Calculations on Y5IrSe4 (space group I4/mmm) with r2SCAN yield a mean Bader basin volume (Y) of 15.9 Å³, a mean Bader basin volume (Ir) of 34.7 Å³ and a mean Bader basin volume (Se) of 31.6 Å³. With r2SCAN+rVV10, we obtain for CoAgTe4 (space group C2/m, monoclinic) a mean Bader basin volume (Ag) of 20.6 Å³, a mean Bader basin volume (Co) of 12.4 Å³ and a mean Bader basin volume (Te) of 29.1 Å³. With r2SCAN, we obtain for Ru2MnW (space group Fm-3m, cubic) a mean Bader basin volume (W) of 14.3 Å³, a mean Bader basin volume (Mn) of 10.1 Å³ and a mean Bader basin volume (Ru) of 16.5 Å³. With r2SCAN, we obtain for AgRhSr (space group Imma, orthorhombic) a mean Bader basin volume (Sr) of 18.1 Å³, a mean Bader basin volume (Rh) of 23.2 Å³ and a mean Bader basin volume (Ag) of 21.2 Å³. With r2SCAN, we obtain for Mo3Cr3Si2 (space group R32) a mean Bader basin volume (Mo) of 14.7 Å³, a mean Bader basin volume (Cr) of 10.5 Å³ and a mean Bader basin volume (Si) of 14.5 Å³. Calculations on NbTiGe (space group P4/nmm, tetragonal) with r2SCAN yield a mean Bader basin volume (Ti) of 11.8 Å³, a mean Bader basin volume (Nb) of 16.6 Å³ and a mean Bader basin volume (Ge) of 20.8 Å³. With r2SCAN, we obtain for Cu2SiSeS2 (space group Imm2) a mean Bader basin volume (Cu) of 13.8 Å³, a mean Bader basin volume (Si) of 8.0 Å³, a mean Bader basin volume (Se) of 27.8 Å³ and a mean Bader basin volume (S) of 23.9 Å³. Calculations on Fe4Al11 (space group P-1) with r2SCAN yield a mean Bader basin volume (Fe) of 26.6 Å³ and a mean Bader basin volume (Al) of 8.8 Å³. With r2SCAN, we obtain for NiCrHf2 (space group P4/mmm, tetragonal) a mean Bader basin volume (Hf) of 15.3 Å³, a mean Bader basin volume (Cr) of 17.3 Å³ and a mean Bader basin volume (Ni) of 17.6 Å³. With r2SCAN, we obtain for Fe3Ir2Pd (space group P4/mmm) a mean Bader basin volume (Fe) of 9.9 Å³, a mean Bader basin volume (Ir) of 17.3 Å³ and a mean Bader basin volume (Pd) of 16.6 Å³. With r2SCAN, we obtain for Ta3GeC2 (space group P63/mmc, hexagonal) a mean Bader basin volume (Ta) of 12.3 Å³, a mean Bader basin volume (Ge) of 19.0 Å³ and a mean Bader basin volume (C) of 11.2 Å³. Calculations on Al13La4 (space group C2/m, monoclinic) with r2SCAN yield a mean Bader basin volume (La) of 24.3 Å³ and a mean Bader basin volume (Al) of 21.4 Å³.